Computed values

tetragonal Bi2 La1 Mn1 (P4/nmm) / r²SCAN / ρ_calc 8.84 g cm⁻³ / E_hull (compound itself excluded from the hull) 36 meV per atom / atomisation energy per atom 3.57 eV per atom / N(E_F) 0.19 per eV per atom
tetragonal Hf2 Rh2 Sn1 Te1 (P-4m2) / r²SCAN / ρ_calc 10.90 g cm⁻³ / E_hull (compound itself excluded from the hull) -42 meV per atom / atomisation energy per atom 5.81 eV per atom
β-tin(II) sulfide (Cmcm) / optB86b-vdW / ρ_calc 5.22 g cm⁻³ / E_hull (compound itself excluded from the hull) 11 meV per atom [lab value: SnS (orthorhombic, Pnma): density 5.22 g/cm³ (298 K)]
cubic BaFeO3 (Pm-3m) / r²SCAN / ρ_calc 6.55 g cm⁻³ / E_hull (compound itself excluded from the hull) 67 meV per atom / atomisation energy per atom 5.24 eV per atom / N(E_F) 0.11 per eV per atom [lab value: BaFeO3 (perovskite type): density 6.303 g/cm³ (X-ray cell volume)]
orthorhombic Hg2 Pd1 Pt1 (Cmcm) / r²SCAN / ρ_calc 15.89 g cm⁻³ / E_hull (compound itself excluded from the hull) 81 meV per atom / atomisation energy per atom 2.76 eV per atom / N(E_F) 0.41 per eV per atom
tetragonal Cu1 Li1 O2 Se2 Sm2 (P-4m2) / r²SCAN / ρ_calc 6.76 g cm⁻³ / E_hull (compound itself excluded from the hull) -6 meV per atom
trigonal Au4 N2 Ti3 (P-3m1) / PBEsol / ρ_calc 12.97 g cm⁻³ / E_hull (compound itself excluded from the hull) 52 meV per atom / N(E_F) 0.55 per eV per atom
hexagonal Au6 Cs1 Y2 (P6/mmm) / r²SCAN / ρ_calc 10.63 g cm⁻³ / E_hull (compound itself excluded from the hull) 46 meV per atom / atomisation energy per atom 3.95 eV per atom / N(E_F) 0.41 per eV per atom
Sr3BiAs3 (P213) / r²SCAN+rVV10 / ρ_calc 5.54 g cm⁻³ / E_hull (compound itself excluded from the hull) 4 meV per atom / atomisation energy per atom 3.62 eV per atom
trigonal B32 Li1 N32 (P-3m1) / r²SCAN+rVV10 / ρ_calc 2.35 g cm⁻³ / E_hull (compound itself excluded from the hull) 22 meV per atom / atomisation energy per atom 6.86 eV per atom
monoclinic Ge2 Si11 Th7 (Pm) / r²SCAN / ρ_calc 8.09 g cm⁻³ / E_hull (compound itself excluded from the hull) 15 meV per atom / atomisation energy per atom 5.68 eV per atom / N(E_F) 0.46 per eV per atom
Ti3CuC2 MAX phase / r²SCAN / ρ_calc 5.32 g cm⁻³ / E_hull (compound itself excluded from the hull) 94 meV per atom / atomisation energy per atom 6.19 eV per atom / N(E_F) 0.62 per eV per atom
CsLa8Zn4Ge3AsO9 (P21/m) / r²SCAN / ρ_calc 6.21 g cm⁻³ / E_hull (compound itself excluded from the hull) 22 meV per atom / atomisation energy per atom 5.39 eV per atom
monoclinic In2 Sc1 Se6 Tl3 (C2/m) / r²SCAN+rVV10 / ρ_calc 7.11 g cm⁻³ / E_hull (compound itself excluded from the hull) 33 meV per atom / atomisation energy per atom 3.63 eV per atom
cubic Co1 Cu1 Ga2 (Fm-3m) / r²SCAN / ρ_calc 8.80 g cm⁻³ / E_hull (compound itself excluded from the hull) 134 meV per atom / atomisation energy per atom 3.60 eV per atom / N(E_F) 0.45 per eV per atom
HfSbTe4 (P2/m) / r²SCAN+rVV10 / ρ_calc 6.96 g cm⁻³ / E_hull (compound itself excluded from the hull) 57 meV per atom / atomisation energy per atom 3.74 eV per atom / N(E_F) 0.48 per eV per atom